First-principles data

| Compound | Space group | Case | Theory | Remark | Result |
|---|---|---|---|---|---|
| NaCaB4C4 | I422 | - | r2SCAN | - | net magnetic moment 0.0 μB/atom |
| Zn3SiAs2Se2 | P-4m2 | temperature: 300 | r2SCAN+rVV10 | - | lattice thermal conductivity in its best direction at 300 K by the Boltzmann equation in r2SCAN 17.89 W/(m K); mean lattice thermal conductivity with one isotope of each element at 300 K by the Boltzmann equation in r2SCAN 16.76 W/(m K); share of the heat-carrying phonons' scattering that is by four-phonon collisions at 300 K by the Boltzmann equation in r2SCAN 11.9 %; free path beyond which half of the heat is carried at 300 K by the Boltzmann equation in r2SCAN 182.3 nm; lattice thermal conductivity along a at 300 K by the Boltzmann equation in r2SCAN 17.89 W/(m K); lattice thermal conductivity along b at 300 K by the Boltzmann equation in r2SCAN 17.89 W/(m K) |
| In3Ga2Al5Sb8As2 | P1 | (20-1) surface | r2SCAN | - | surface energy 0.6 J/m2 |
| SrMn(CO3)2 | P6_3/m | - | r2SCAN+U | - | density 3.57 g/cm³; energy above competing phases 24 meV/atom |
| Ba3Lu2In2O9 | R3 | - | HSE06 | - | theoretical least direct gap 4.12 eV |
| RbNaSn2Sb2 | P3m1 | temperature: 600, bands: hse06, carriers: electrons, doping: 19 | r2SCAN's bands fitted to HSE06's (with spin-orbit coupling) | - | band gap of the bands used, in HSE06 with spin-orbit coupling 0.35 eV |
| MgGaAsTe(0 1 0) surface | Pca2_1 | - | r2SCAN+rVV10 | - | ionization energy 5.2 eV |
| CsAuI2 | P63/mmc | - | the Bethe-Salpeter equation (on r2SCAN's bands) | - | binding energy of the lowest singlet exciton by the Bethe-Salpeter equation 0.589 eV; height of the lowest singlet exciton above the lowest triplet 186.5 meV; separation of the lowest singlet from the first that isn't dark 589 meV |
| Sr6Mg23Bi | Fm-3m | - | r2SCAN | - | mean linear thermal expansion at 300 K in the full quasi-harmonic approximation by r2SCAN 21.9 10⁻⁶/K; share of the positive part of the expansion at 300 K that modes with a negative Grüneisen parameter cancel, by r2SCAN 0.00 %; thermal pressure coefficient with every mode excited by r2SCAN 1.82 MPa/K |
| Zn2Ga2O5 | R3m | - | Kwant, on bands from HSE06 with spin-orbit coupling | or more | tunnelling resistance at zero bias 5 log₁₀ of Ω cm² |
| Cs2MgCl4 | Fd-3m | - | DD-r2SCANH with spin-orbit coupling | - | excess of the least direct gap over the band gap by DD-r2SCANH 0.10 eV |
| NaGa3(N3)N3 | Pmn21 | - | G0W0 from r2SCAN | - | least direct gap by G0W0 from r2SCAN 3.78 eV; excess of the least direct gap over the band gap by G0W0 from r2SCAN 0.00 eV |
| Ba3MoN4(1 0 1) surface | P-42_1c | - | r2SCAN | - | surface energy 0.5 J/m2 |
| SrPb2 | Pnma | - | r2SCAN | - | bulk modulus 22 GPa |
| MoO2F | I4/m | - | r2SCAN+U | - | shear modulus 43 GPa; Young's modulus 103 GPa |
| GaMoO3 | P6_3/mmc | - | r2SCAN+U | - | shear modulus 79 GPa; Young's modulus 210 GPa |